r2SCAN meta-GGA predicts that ordered Na0.25Li0.75F (R-3m) has a shear modulus μ of 45.7 GPa and a tensile modulus of 112 GPa.
r2SCAN meta-GGA predicts that W2TcCo2Si (Cmcm) has a shear modulus μ of 131 GPa and a tensile modulus of 343 GPa.
r2SCAN meta-GGA predicts that Na2Ir3Pt3B4 (P6/mmm) has a shear modulus μ of 80 GPa and a tensile modulus of 214 GPa.
r2SCAN meta-GGA gives CaIrCd2 (Cmcm) a shear modulus μ of 28 GPa and a tensile modulus of 75 GPa.